According to r2SCAN+rVV10, SnRb2S3 in Cmc21, No. 36 has a density of 3.48 g/cm³, an energy above competing phases of 35 meV/atom and a cohesive energy of 3.48 eV/atom.